HSE06 predicts that InZn3YO6 (R3m) (in the unit cell of ScZn3InO6) has a calculated direct gap E_g,dir of 2.032 eV.
OFR2 gives ordered Sn0.5Si0.5O2 (Cmmm) (biaxial ε_∥ = +2%, (010) plane) a calculated direct gap E_g,dir of 1.737 eV.
MS-PBEl gives ThCa2S4 (Cmmm) (-4.5% [001] uniaxial strain, lateral dimensions fixed) a calculated direct gap E_g,dir of 2.971 eV.
HISS predicts that GaHg2AgSe2S2 (Cm) (in the unit cell of AgHg2InSe2S2) has a calculated direct gap E_g,dir of 0.975 eV.
MN12-SX predicts that KBa2BiO5 (Immm) (-3% biaxial strain in the (010) plane) has a calculated direct gap E_g,dir of 3.276 eV.
DD-RSH-CAM+SOC predicts that Cs3H2F (Immm) (biaxial ε_∥ = +1.5%, (001) plane) has a calculated direct gap E_g,dir of 5.508 eV.
r2SCAN gives MgRbSb (P4/nmm) a calculated direct gap E_g,dir of 1.531 eV.
TM predicts that NbTl2RbSe4 (I-42m) has a calculated direct gap E_g,dir of 1.915 eV.
HSE06 predicts that Sc2S3 (R-3c) (+1.6% equibiaxial strain in (11-20), other strain components zero) has a calculated direct gap E_g,dir of 2.829 eV. Experimentally, unstrained Sc2S3 (Fddd) has a band gap of 2.8 eV.
HSE06 gives HgAg2Br2I2 (P1) (biaxial ε_∥ = -0.75%, (010) plane) a calculated direct gap E_g,dir of 2.281 eV.
rSCAN predicts that TiSi2C3 (P3m1) (biaxial ε_∥ = -0.5%, (10-10) plane) has a calculated direct gap E_g,dir of 1.509 eV.
LMBJ predicts that BiAg2SbSe4 (P2/m) has a calculated direct gap E_g,dir of 1.147 eV.
HSE06 predicts that BaZrF6 (Cmme) (-1.5% biaxial strain in the (001) plane) has a calculated direct gap E_g,dir of 8.833 eV, a ΔE vs. the undeformed cell of 2.423 meV per atom and a ⟨σ_∥⟩ (tension positive) of -1.678 GPa.
r2SCAN+D3(BJ)-ATM gives ScBi2O4F (C2/m) (in the unit cell of Bi2TlO4F) a calculated direct gap E_g,dir of 2.981 eV.
PBEsol predicts that Ti2PbSnO6 (P4mm) has a calculated direct gap E_g,dir of 2.273 eV.
SCAN0 predicts that 1T-SnSe2 (+3.38% [11-20]/[0001] shear strain) has a calculated direct gap E_g,dir of 2.786 eV. Measurements on unstrained SnSe2 (CdI2 type (C6), P-3m1) find a smallest direct gap of 1.62 eV (direct transition, optical absorption).
HSE06 predicts that Cs2P2SO5 (Imm2) (biaxial ε_∥ = +2%, (001) plane) has a calculated direct gap E_g,dir of 5.547 eV.
HSE06 gives CoMnZrGe (F-43m) (biaxial ε_∥ = -1.5%, (001) plane) a calculated direct gap E_g,dir of 1.513 eV, a ΔE vs. the undeformed cell of 7.846 meV per atom and a ⟨σ_∥⟩ (tension positive) of -6.368 GPa.
WC predicts that ordered Sc0.75Al0.25N (C2/m) (biaxial ε_∥ = +1.5%, (001) plane) has a calculated direct gap E_g,dir of 1.184 eV.
HSE06 predicts that Hg5CdS2Se4 (P1) (biaxial ε_∥ = +0.5%, (001) plane) has a calculated direct gap E_g,dir of 0.241 eV.
HSE06 predicts that Cd3Mg3S4Se2 (P3m1) has a calculated direct gap E_g,dir of 2.777 eV and an orientationally averaged effective hole mass (harmonic average) of 0.626 m_0.
r2SCAN predicts that ordered AlP0.8As0.2 (I-4m2) (-3.6% [100] uniaxial strain, lateral dimensions fixed) has a calculated direct gap E_g,dir of 1.664 eV.
rVV10 gives SeOF2 (Pca21) a calculated direct gap E_g,dir of 3.611 eV.
optB86b-vdW predicts that NbHf2YO8 (I-4) (in the unit cell of ScHf2NbO8) has a calculated direct gap E_g,dir of 3.579 eV.
HSE06 predicts that SnCd3Se4 (I-42m) has a calculated direct gap E_g,dir of 2.146 eV.
RS-DDH gives InGaBAlP4 (Pm) (uniaxial [001] strain of -3.6%) a calculated direct gap E_g,dir of 1.163 eV.
r2SCAN gives Cd2MgS3 (P-3m1) a calculated direct gap E_g,dir of 1.985 eV.
GW (G0W0@PBEsol) predicts that AlTe (R-3m) (-0.75% biaxial strain in the (0001) plane) has a calculated direct gap E_g,dir of 2.631 eV.
r2SCAN predicts that Zn4Hg2S3Se3 (P3m1) (uniaxial [0001] strain of +2%) has a calculated direct gap E_g,dir of 0.830 eV.
HSE06 gives Sc3InAlN5 (R3m) a calculated direct gap E_g,dir of 2.848 eV.
optB88-vdW predicts that MgKCsSe2 (I-4m2) has a calculated direct gap E_g,dir of 1.696 eV.
LDA predicts that RhNaTl2F6 (Fm-3m) has a calculated direct gap E_g,dir of 1.704 eV.